HSE06 gives Cu incorporated on the Ni sublattice (Cu$_\text{Ni}$) in HfNiP (space group P$\bar{6}$m2) (1 in every 12 substituted) a substitutional energy of 1.1 eV.
HSE06 predicts that Cu incorporated on the Ni sublattice (Cu$_\text{Ni}$) in YNiSi (space group I4$_1$md) (1 in every 10 substituted) has a substitutional energy of 0.5 eV.
r²SCAN predicts that As incorporated on the Te sublattice (As$_\text{Te}$) (site 2 of 2) in NbWSe$_3$Te (space group P3m1) (1 in every 6 substituted) (remark: doubtful: it includes the strain energy of another functional's geometry) has a substitutional energy of 0.7 eV.
PET-OMat-S (machine-learned potential) predicts that Zr incorporated on the Sc sublattice (Zr$_\text{Sc}$) (11-fold site) in Sc$_6$RuP$_2$ (space group P31m) (1 in every 18 substituted) has a substitutional energy of 0.0 eV.
GGA-PBEsol predicts that Ru incorporated on the Fe sublattice (Ru$_\text{Fe}$) (next to 8 Fe) in Fe$_2$Si (space group P$\bar{3}$m1) (1 in every 24 substituted) has a substitutional energy of 1.4 eV.
HSE06 predicts that Cs substituting for Ba in BaTiO3 (space group P21/m) (1 in 6) has a substitutional energy of 5.2 eV.
MACE-MPA-0 (machine-learned potential) predicts that Mn incorporated on the Ru sublattice (Mn$_\text{Ru}$) in fcc RuH (1 in every 16 substituted) has a substitutional energy of -0.6 eV.
PET-MAD-S 1.6 (machine-learned potential) gives P incorporated on the Se sublattice (P$_\text{Se}$) in NiCo$_2$Se$_4$ (space group I4$_1$/amd) (1 in every 16 substituted) a substitutional energy of 0.4 eV.
PET-OMAD-S (machine-learned potential) predicts that Ca incorporated on the Ba sublattice (Ca$_\text{Ba}$) (9-fold site) in Ba$_3$SrPt$_2$O$_9$ (space group P$\bar{3}$m1) (1 in every 6 substituted) has a substitutional energy of 0.7 eV.
HSE06 predicts that Cu incorporated on the Al sublattice (Cu$_\text{Al}$) (next to 4 Al and 8 Ni) in Ni$_5$Al$_3$ (space group Cmmm) (1 in every 12 substituted) (remark: doubtful: it includes the strain energy of another functional's geometry) has a substitutional energy of 1.4 eV.
vdW-DF-cx gives Mo substituting for Ir (site 2 of 2) in TaIr (space group Pmma) (1 in 12) (remark: doubtful: it includes the strain energy of another functional's geometry) a substitutional energy of 1.6 eV.
WC predicts that P incorporated on the N sublattice (P$_\text{N}$) (site 4 of 4) in In$_5$GaN$_6$ (space group R3) (1 in every 12 substituted) (remark: doubtful: it includes the strain energy of another functional's geometry) has a substitutional energy of 0.6 eV.
PET-OMat-S (machine-learned potential) gives Fe incorporated on the Ir sublattice (Fe$_\text{Ir}$) (5-fold site) in Ir$_5$Ge$_7$ (space group I4mm) (1 in every 15 substituted) a substitutional energy of 0.4 eV.
r2SCAN+SOC gives Te incorporated on the P sublattice (Te$_\text{P}$) in Zn$_2$Si$_2$PAs$_3$ (space group C2) (1 in every 4 substituted) a substitutional energy of 1.8 eV.
HSE06 gives Sb incorporated on the Sn sublattice (Sb$_\text{Sn}$) in Mo$_6$SnSe$_8$ Chevrel phase (1 in every 4 substituted) (remark: doubtful: the cells may differ in a second way, such as a distortion that only some of them made, so their differences needn't come from the stated change) a substitutional energy of 0.7 eV.
r²SCAN gives F incorporated on the S sublattice (F$_\text{S}$) in NbS (space group P$\bar{3}$m1) (1 in every 18 substituted) a substitutional energy of -0.7 eV.
SevenNet-0 (machine-learned potential) predicts that O incorporated on the N sublattice (O$_\text{N}$) in HfZr$_2$N (space group R$\bar{3}$m) (1 in every 7 substituted) has a substitutional energy of -0.9 eV.
r²SCAN gives a nickel dopant on an iridium site (Ni_Ir) in cubic Ti₆IrBi (space group Pm3̄, No. 200) (1-in-4 replacement) a substitutional energy of 1.8 eV.
SevenNet-l3i5 (machine-learned potential) predicts that vanadium incorporated on the Co sublattice in FeSi-type CoSi (1 in every 16 substituted) has a substitutional energy of 0.6 eV.
r²SCAN gives Pb substituting for Ba in Ba2Sc2O5 (space group Pbam) (1 in 8) a substitutional energy of 4.0 eV.
r²SCAN gives Se substituting for C in 2H-SiC (space group P63mc) (1 in 36) a substitutional energy of 6.3 eV.
GGA-PBEsol gives P incorporated on the O sublattice (P$_\text{O}$) (3-fold site) in Zr$_3$GeO$_8$ (space group Fmm2) (1 in every 16 substituted) a substitutional energy of 7.9 eV.
HSE06 gives Al incorporated on the Ga sublattice (Al$_\text{Ga}$) in La$_2$Ni$_3$Ga$_2$ (space group P2$_1$/m) (1 in every 8 substituted) (remark: doubtful: it includes the strain energy of another functional's geometry) a substitutional energy of 0.0 eV.
r²SCAN predicts that vanadium incorporated on the Mo sublattice (site 4 of 4) in W$_5$Mo$_7$ (space group P2/m) (1 in every 14 substituted) has a substitutional energy of -0.5 eV.
r²SCAN gives P incorporated on the Se sublattice (P$_\text{Se}$) (site 2 of 4) in TaMo$_4$S$_6$Se$_4$ (space group Cm) (1 in every 8 substituted) (remark: doubtful: it includes the strain energy of another functional's geometry) a substitutional energy of 1.4 eV.
SOGGA gives C substituting for S in rock-salt ScS (space group Fm-3m) (1 in 16) a substitutional energy of 2.1 eV.
r²SCAN gives Hf substituting for Ca (7-fold site) in CaGe2 (space group P-3m1) (1 in 12) a substitutional energy of 2.3 eV.
r2SCAN+rVV10 predicts that Nb incorporated on the Au sublattice (Nb$_\text{Au}$) in β-Ti$_3$Au (1 in every 8 substituted) has a substitutional energy of 2.3 eV.
HSE06 predicts that Ga incorporated on the W sublattice (Ga$_\text{W}$) in SrWO$_4$ (space group C2/c) (1 in every 4 substituted) (remark: doubtful: it includes the strain energy of another functional's geometry) has a substitutional energy of 9.0 eV.
PET-OMAD-S (machine-learned potential) predicts that Pb incorporated on the Sb sublattice (Pb$_\text{Sb}$) in stephanite (Ag$_5$SbS$_4$) (1 in every 4 substituted) has a substitutional energy of -0.1 eV.
PET-OMat-S (machine-learned potential) gives Cd incorporated on the Cu sublattice (Cd$_\text{Cu}$) in Y$_4$RuCu$_2$Zn (space group R$\bar{3}$m) (1 in every 8 substituted) a substitutional energy of 0.0 eV.
BLYP gives Ir incorporated on the Ru sublattice (Ir$_\text{Ru}$) in YRu$_2$Ga$_2$B (space group P4/mmm) (1 in every 8 substituted) (remark: doubtful: it includes the strain energy of another functional's geometry) a substitutional energy of -0.3 eV.